Simulation summary

At the optB88-vdW//rev-vdW-DF2 level, the transfer of one hydrogen atom from CH3OH* to the surface, leaving CH2OH*, on Ir(211) initially covered with 1.6 Cp rings/nm² (surface cell area 1.82 nm²) (remark: not checked against measurements) shows a reaction energy with each species adsorbed separately of -0.64 eV.